TaN (space group P-62m), O migration by the interstitial mechanism, on the way O takes a site of N and pushes that atom out, at the highest saddle for diffusion in three dimensions, O next to 4 Ta and 2 N, host N displaced off the lattice sites
functional: r²SCAN
lower O vibrational frequency ħω normal to the jump path in a rigid host lattice: 71 meV
ħω of O (stiffer of two modes perpendicular to the path, fixed host): 86 meV